Calculated properties

compound & symmetry & case & theory & density of states within about 0.4 eV of the Fermi level [states/eV per atom] \\
\hline
monoclinic IrPtNi$_2$Si$_4$ & #6 & with -1% equibiaxial strain parallel to (100) in the ordered crystal's frame & SCAN & 0.251 \\
Cu3Au-type HfRh$_3$ & - & - & LDA & 0.927 \\